a-InGaZnO$_4$ model prepared by cooling at 270 K/ps, O atom (of those within 4 Å) whose 1s level changes most at an O vacancy (charge +2)
functional: HSE06 ΔSCF on r2SCAN geometries
remark: not checked against measurements; a learned potential made the glass; without the cell's charged background, about 0.2 eV higher per unit of positive charge; some sites aren't minima in HSE06; some sites include a lasting rearrangement of the glass
average O 1s binding energy shift of the 5 O atoms coordinated by 1 In, 1 Ga and 2 Zn, with respect to the O average in the defect-free film: 0.64 eV